* SrZnSi2N4 (space group I-4): GLLB-SC conduction-band effective mass 0.34 mₑ
* Cs2RuZnC6N6 (space group Fm-3m): DFT (r2SCAN) (remark: doubtful) conduction-band effective mass 2.19 mₑ
* Sn4Si3Ge3 (space group No. 8): r²SCAN+rVV10 (remark: doubtful: the gap is so narrow that the bands may be inverted) conduction-band effective mass 0.14 mₑ
* Na2In4ICl5 (space group C2/m): DFT (r2SCAN) (remark: doubtful) conduction-band effective mass 0.44 mₑ
* Lu2GeMoO8 (space group I-4): mTASK conduction-band effective mass 3.26 mₑ
* Li2BaCaSb2 (space group No. 164): DFT (r2SCAN) conduction-band effective mass 0.40 mₑ
* MgAl2Se4 (space group No. 121): DFT (PBEsol) conduction-band effective mass 0.18 mₑ
* Rb2KTlBr4 (space group No. 10): r²SCAN+SOC conduction-band effective mass 0.72 mₑ
* BaSr2HfSn2O9 (space group No. 156): DFT (PBEsol) conduction-band effective mass 0.30 mₑ
* ScSeF (space group No. 129): DFT (r2SCAN) conduction-band effective mass 0.52 mₑ
* ZnAl4P4S (space group R3m): r²SCAN+SOC conduction-band effective mass 0.35 mₑ
* CsRbZn2P2 (space group No. 164): DFT (PBEsol) conduction-band effective mass 0.36 mₑ
* AgMg2AlSe4 (space group No. 121): DFT (r2SCAN) conduction-band effective mass 0.19 mₑ
* CaBi2O6 (space group P-31m): mTASK conduction-band effective mass 0.53 mₑ
* Cd2MgSeTe2 (space group C2): DFT (r2SCAN) conduction-band effective mass 0.10 mₑ
* Rb2PdO2 (space group No. 71): DFT (PBEsol) conduction-band effective mass 1.84 mₑ